First-principles data

crystal & symmetry & method & remark & result \\
\hline
HfTiMn2 & P4/mmm & r2SCAN & - & D(E$_F$) 1.31 per eV per atom \\
CsPuTe2 & R-3m & r²SCAN+rVV10 & - & Te 5s-band center vs. VBM (occupied states) -10.82 eV; 5p orbital population per Te atom (occupied states) 4.6; Te 5p-band center vs. VBM (occupied states) -2.30 eV \\
FeC$_4$O$_4$·2H$_2$O & #148 & r²SCAN+U+rVV10 & - & 2p orbital population per O atom (occupied states) 4.9; O 2p-band center vs. VBM (occupied states) -5.77 eV \\
Y$_5$AuZn$_4$ & #123 & r2SCAN & - & G-modulus 38.2 GPa; Young's modulus E 96.9 GPa; Poisson's ratio σ 0.27; density 6.60 g/cm3; B 70.0 GPa; A$_U$ 0.35 \\
SnH6C2OSF2 & P-1 & r²SCAN+rVV10 & - & 5s orbital population per Sn atom (occupied states) 1.7; Sn 5s-band center vs. VBM (occupied states) -3.19 eV; 5p orbital population per Sn atom (occupied states) 1.0; Sn 5p-band center vs. VBM (occupied states) -2.88 eV; 1s orbital population per H atom (occupied states) 0.6; H 1s-band center vs. VBM (occupied states) -5.38 eV \\
Na$_3$LiSe$_2$ & #115 & HSE06 & - & calculated VBM–CBM gap 3.21 eV \\
MoFe$_2$P$_{12}$ & #60 & r2SCAN & - & dE_g/dP 4.3 meV/GPa; calculated dE_g/d ln V -0.66 eV; calculated V(∂E$_g$^dir/∂V) -1.10 eV; B 154 GPa \\
Y$_6$MnGe$_2$S$_{14}$ & #143 & r2SCAN & - & Pugh's ratio B/G 2.12; longitudinal elastic wave velocity (v$_l$) 5.10 km/s; S-wave velocity V$_S$ 2.74 km/s; average speed of sound 3.06 km/s; θ$_D$ 329 K; minimum lattice thermal conductivity κ$_{min}$ 0.77 W/m·K \\
HfZrRhIr & #216 & r2SCAN & - & real part of the relative permittivity at 633 nm -3.9; imaginary part of the dielectric constant at a wavelength of 633 nm 6.9 \\
K$_3$NpF$_6$ & #14 & r²SCAN+U & - & mean Bader atomic volume of potassium 20.2 Å³; mean Bader atomic volume of neptunium 19.9 Å³; mean Bader atomic volume of fluorine 18.8 Å³ \\
Rb$_2$Pu$_3$AsO$_{12}$ & #1 & r²SCAN shifted to the HSE06 gap & - & static refractive index n(0) 2.07; high-frequency dielectric constant 4.29; refractive index n (λ = 589 nm) 2.29; optical birefringence (λ → ∞) 0.144; 589 nm birefringence 0.344; absorption threshold for vertical transitions at α = 1 μm⁻¹ 2.18 eV \\
LiMnTeO$_6$ & #149 & r2SCAN & - & 3d-projected local density of states at the Fermi level per eV per manganese atom 0.68; 5s-projected local density of states at the Fermi level per eV per tellurium atom 0.003; 5p-projected local density of states at the Fermi level per eV per tellurium atom 0.015; 2p-projected local density of states at the Fermi level per eV per oxygen atom 0.51 \\
Mo$_4$GaSiC$_2$ & #187 & r2SCAN & - & interband contribution to ε$_2$ at 0.5 eV 58; interband contribution to ε$_2$ at 0.75 eV 30; interband contribution to ε$_2$ at 1 eV 34; interband contribution to ε$_2$ at 1.25 eV 29; interband contribution to ε$_2$ at 1.5 eV 29; interband contribution to ε$_2$ at 2 eV 22 \\
ScGeSe3 & Cmc21 & r²SCAN+rVV10 & elastically unstable & elastic stiffness C44 -5.4 GPa; elastic stiffness C55 34.9 GPa; elastic stiffness C66 4.6 GPa \\
Ca$_2$La$_2$Sb$_2$N & #139 & r²SCAN+rVV10 & - & D(E$_F$) 0.47 per eV per atom \\
Sc$_2$Cr$_2$C$_3$ & #12 & r2SCAN & - & elastic stiffness C46 14.8 GPa \\